DFT results

Formula	Space group	System	Method	Remark	Result
amorphous InGaO_x (In/Ga = 2/1)	-	In atom (bonded to 5 O at 2.06 to 2.24 Å) (the lower in coupling of 2 such), defect-free, melt-quenched sample 4	LAK on r²SCAN geometries	such values missed their lab check, which had only other elements; a learned potential made the glass	quadrupole coupling C_Q of ¹¹⁵In -195 MHz
Q³ α-cristobalite SiO2(101) surface (4.9 SiOH nm⁻²)	-	band of the bend of CH bonded to two C and Hf (mixed with the C-C stretch of CH bonded to two C and Hf; the 3rd highest in wavenumber of 5 such; 2 modes per cell) at the reacting site after the step O-Hf(C5H5)(NMe2)(OH)* + H2O → O-Hf(C5H5)(OH)2* + HNMe2 (earlier: HfCp(NMe2)3 binds at O-H and loses NMe2 as HNMe2, then H2O replaces the grafted group's NMe2 with OH, releasing HNMe2), 1.6 nm² surface cell	r²SCAN+rVV10	such values missed their lab check in r2SCAN+rVV10; the product may have lower forms	harmonic wavenumber (intensity-weighted mean) 1033 cm-1; harmonic wavenumber with D in place of H 785 cm-1
4H-SiC	P63mc	Te on C's site, 4H polytype, quasi-cubic (k) C site, neutral	HSE06 (partly with r²SCAN force constants) + T-matrix	not checked against measurements; from a small supercell, whose images affect the defect strongly	lowest resonant phonon-scattering frequency (sharp or broad, from the scattering phase shifts) 3.9 THz
Si(001) with an overlayer of Si4O5N2	-	N dangling bond (backed by two Si) with added F (charge 0; 5.0 Å into the amorphous Si4O5N2 from the interface; nearest its centre are N at 0.7 Å, F at 0.7 Å and Si at 2.1 Å) in a stack	PBEsol on HSE06 geometries	atoms' shifts narrowly missed their lab check; one small model of the interface	initial-state O 1s binding-energy shift caused by the defect (one atom 3.6 Å from the defect's centre) -0.10 eV; initial-state O 1s binding-energy shift caused by the defect (one atom 3.7 Å from the defect's centre) 0.00 eV; initial-state O 1s binding-energy shift caused by the defect (one atom 4.0 Å from the defect's centre) -0.01 eV; initial-state Si 2p binding-energy shift caused by the defect (one atom 4.0 Å from the defect's centre) 0.01 eV; initial-state O 1s binding-energy shift caused by the defect (one atom 4.1 Å from the defect's centre) 0.10 eV